* [Hg(C₃H₃O₄)(H₂O)₄]+ in aqueous media, distorted trigonal bipyramidal, singlet, ligand bound by 1 carboxyl O, protonated at carboxyl O; ligand, in any protonation state: malonate: B3LYP-D4/C-PCM with no outer waters length of the bond between Hg and the carboxyl O of the ligand 2.189 Å, minimum Hg–O(H2O) bond distance 2.356 Å, longest Hg–O(H2O) bond 2.550 Å